We ran PET-OMAD-S (machine-learned potential) on ZrTaAu8 in Cmmm and found that its modulus of rigidity (Hill average) is 29.02 GPa, its modulus of elasticity (Hill average) is 82.10 GPa, its Voigt-Reuss-Hill Poisson ratio ν_VRH is 0.415, its vL (polycrystal) is 3.358 km/s, its vt (polycrystal) is 1.281 km/s and its elastic Debye temperature θD is 167.1 K.

When BaSrMg4Cu4 in Cmmm is calculated with PET-OMat-S (machine-learned potential), the modulus of rigidity (Hill average) is 16.78 GPa, the modulus of elasticity (Hill average) is 43.94 GPa, the maximum phonon frequency at Γ (simulation cell) is 242.1 cm^-1, the ΔH_mix relative to BaMg2Cu2 (I4/mmm) and SrMg2Cu2 (I4/mmm) is 2.008 meV atom⁻¹, the Voigt-Reuss-Hill Poisson ratio ν_VRH is 0.309 and the vL (polycrystal) is 3.828 km/s.

We ran MACE-MPA-0 (machine-learned potential) on Pb4SnSe2Te3 in R3m, no. 160 and found that its modulus of rigidity (Hill average) is 20.56 GPa, its modulus of elasticity (Hill average) is 52.57 GPa, its elastic modulus C11 is 65.77 GPa, its elastic modulus C12 is 22.57 GPa, its elastic modulus C13 is 30.79 GPa and its elastic modulus C33 is 56.65 GPa.

When KNaTa2O6 in Fm-3m, no. 225 is calculated with MACE-MPA-0 (machine-learned potential), the modulus of rigidity (Hill average) is 108.5 GPa, the modulus of elasticity (Hill average) is 271.4 GPa, the elastic modulus C11 is 389.9 GPa, the elastic modulus C12 is 76.68 GPa, the elastic modulus C44 is 84.60 GPa and the Voigt-Reuss-Hill Poisson ratio ν_VRH is 0.250.

When Mg2SnGeO6 in R3, no. 146 is calculated with PET-OMAD-S (machine-learned potential), the modulus of rigidity (Hill average) is 87.84 GPa, the modulus of elasticity (Hill average) is 222.2 GPa, the maximum phonon frequency at Γ (simulation cell) is 646.7 cm^-1, the ΔH_mix relative to MgGeO3 (R-3) and MgSnO3 (R-3) is 10.52 meV atom⁻¹, the Voigt-Reuss-Hill Poisson ratio ν_VRH is 0.265 and the vL (polycrystal) is 7.202 km/s.

We ran MACE-MPA-0 (machine-learned potential) on ScIn2Ga2N5 in R3m and found that its modulus of rigidity (Hill average) is 42.38 GPa, its modulus of elasticity (Hill average) is 113.7 GPa, its elastic modulus C11 is 196.7 GPa, its elastic modulus C12 is 85.53 GPa, its elastic modulus C13 is 69.38 GPa and its elastic modulus C33 is 234.1 GPa.

We ran PET-OMAD-S (machine-learned potential) on Sn2SiGe3 in Cm and found that its modulus of rigidity (Hill average) is 28.74 GPa, its modulus of elasticity (Hill average) is 73.70 GPa, its Voigt-Reuss-Hill Poisson ratio ν_VRH is 0.282, its Vickers hardness predicted by an empirical model is 4.340 GPa, its vL (polycrystal) is 4.281 km/s and its vt (polycrystal) is 2.358 km/s.

We ran PET-OMAD-S (machine-learned potential) on Ag2CO3 in P21/m and found that its modulus of rigidity (Hill average) is 18.47 GPa, its modulus of elasticity (Hill average) is 50.81 GPa, its Voigt-Reuss-Hill Poisson ratio ν_VRH is 0.376, its vL (polycrystal) is 3.855 km/s, its vt (polycrystal) is 1.721 km/s and its elastic Debye temperature θD is 250.8 K.

We ran PET-OMat-S (machine-learned potential) on TaCoPtZn in I-4m2, no. 119 and found that its modulus of rigidity (Hill average) is 58.84 GPa, its modulus of elasticity (Hill average) is 161.1 GPa, its elastic modulus C11 is 225.8 GPa, its elastic modulus C12 is 201.2 GPa, its elastic modulus C13 is 170.2 GPa and its elastic modulus C33 is 320.0 GPa.

We ran PBEsol on SrCa3Rh6Mg2 in R3m, no. 160 and found that its modulus of rigidity (Hill average) is 32.43 GPa, its modulus of elasticity (Hill average) is 87.57 GPa, its maximum phonon frequency at Γ (simulation cell) is 346.8 cm^-1, its ΔH_mix relative to Ca2Rh3Mg (R-3m) and Sr2Rh3Mg (R-3m) is 4.408 meV atom⁻¹, its Voigt-Reuss-Hill Poisson ratio ν_VRH is 0.350 and its vL (polycrystal) is 4.638 km/s.

When Zr8Se3S in Imm2, no. 44 is calculated with PET-MAD-S 1.6 (machine-learned potential), the modulus of rigidity (Hill average) is 41.57 GPa, the modulus of elasticity (Hill average) is 109.8 GPa, the maximum phonon frequency at Γ (simulation cell) is 275.1 cm^-1, the ΔH_mix relative to Zr2S (P63/mmc) and Zr2Se (P63/mmc) is 6.979 meV atom⁻¹, the Voigt-Reuss-Hill Poisson ratio ν_VRH is 0.321 and the vL (polycrystal) is 4.971 km/s.

We ran PET-OMat-S (machine-learned potential) on AgTi4SnC2 in P-6m2, no. 187 and found that its modulus of rigidity (Hill average) is 65.25 GPa, its modulus of elasticity (Hill average) is 166.9 GPa, its elastic modulus C11 is 244.4 GPa, its elastic modulus C12 is 77.84 GPa, its elastic modulus C13 is 70.00 GPa and its elastic modulus C33 is 212.3 GPa.

We ran PET-OMAD-S (machine-learned potential) on SnGeSi4 in Imm2, no. 44 and found that its modulus of rigidity (Hill average) is 38.26 GPa, its modulus of elasticity (Hill average) is 97.66 GPa, its Voigt-Reuss-Hill Poisson ratio ν_VRH is 0.276, its Vickers hardness predicted by an empirical model is 5.777 GPa, its vL (polycrystal) is 5.762 km/s and its vt (polycrystal) is 3.203 km/s.

We ran PET-OMAD-S (machine-learned potential) on Nb2W4Mo3 in P-3m1, no. 164 and found that its modulus of rigidity (Hill average) is 91.83 GPa, its modulus of elasticity (Hill average) is 245.5 GPa, its elastic modulus C11 is 369.3 GPa, its elastic modulus C12 is 188.4 GPa, its elastic modulus C13 is 194.2 GPa and its elastic modulus C33 is 363.9 GPa.

We ran SevenNet-l3i5 (machine-learned potential) on CaMgPH in R-3m, no. 166 and found that its modulus of rigidity (Hill average) is 30.79 GPa, its modulus of elasticity (Hill average) is 76.61 GPa, its elastic modulus C11 is 95.84 GPa, its elastic modulus C12 is 34.78 GPa, its elastic modulus C13 is 30.59 GPa and its elastic modulus C33 is 71.03 GPa.

We ran PET-OMat-S (machine-learned potential) on FeCoSnSi3 in C2, no. 5 and found that its modulus of rigidity (Hill average) is 77.90 GPa, its modulus of elasticity (Hill average) is 198.8 GPa, its maximum phonon frequency at Γ (simulation cell) is 347.8 cm^-1, its ΔH_mix relative to FeCoSn4 (I422) and FeCoSi4 (I422) is 126.7 meV atom⁻¹, its Voigt-Reuss-Hill Poisson ratio ν_VRH is 0.276 and its vL (polycrystal) is 6.283 km/s.